Calculations on Ta6O (C2/m) with HSE06 yield a density of states within about 0.4 eV of the Fermi level of 0.410 states/eV per atom.
With vdW-DF2, we obtain for Ni6CrW (No. 25) (+2% uniaxial strain parallel to [010]) a density of states within about 0.4 eV of the Fermi level of 0.966 states/eV per atom and a largest spin moment on one atom of 1.412 μB.
With PBEsol, we obtain for FePb2SeTe2 (C2/m) (remark: doubtful: the average over energy may be far from the value at the Fermi level itself, and can even change the other way) a density of states within about 0.4 eV of the Fermi level of 0.697 states/eV per atom.
With PBEsol, we obtain for InZnScY (No. 215) a density of states within about 0.4 eV of the Fermi level of 0.681 states/eV per atom, a shear modulus (Hill average) of 39.52 GPa, a Young's modulus (Hill average) of 100.1 GPa, a highest zone-centre vibration of the computed cell of 240.1 cm⁻¹, an energy relative to the F-43m order of -8.912 meV/atom and a Poisson's ratio (Hill average) of 0.266.
Calculations on Co8MoWTi2 (No. 156) (P = 6 GPa) with r2SCAN yield a density of states within about 0.4 eV of the Fermi level of 1.070 states/eV per atom, a spin polarisation near the Fermi level of -30.59 % and a largest spin moment on one atom of 1.598 μB.
With LDA, we obtain for GaBNSb (No. 156) (P = 3 GPa) a density of states within about 0.4 eV of the Fermi level of 0.143 states/eV per atom.
With r2SCAN+D3(BJ), we obtain for Pt2S2SeTe (P21/m) (at 2 GPa) a density of states within about 0.4 eV of the Fermi level of 0.242 states/eV per atom.
With HSE06, we obtain for NbGe7C8 (No. 156) (remark: doubtful: the average over energy may be far from the value at the Fermi level itself, and can even change the other way) a density of states within about 0.4 eV of the Fermi level of 0.099 states/eV per atom.